First-principles data

[PBEsol+D3(BJ)] MgZn3O4 (space group P3m1), (11-20) surface, 6.6 Å film: ionization energy = 5.9 eV